Computed values

At the r2SCAN meta-GGA level, Li2MgO2 (space group P-3m1) shows a self-trapping energy for holes of 0.44 eV and an ε_STH − ε_VBM of 1.45 eV.

At the r2SCAN meta-GGA level, CaNiF6 (space group R-3) shows a self-trapping energy for holes of 0.84 eV and an ε_STH − ε_VBM of 1.77 eV.

According to r2SCAN meta-GGA, MgWO4·H2O (space group C2/c) has a self-trapping energy for holes of 0.74 eV and an ε_STH − ε_VBM of 2.77 eV.

At the r2SCAN meta-GGA level, Ba2Be3B2O8 (space group R32) shows a self-trapping energy for holes of 0.61 eV and an ε_STH − ε_VBM of 1.76 eV.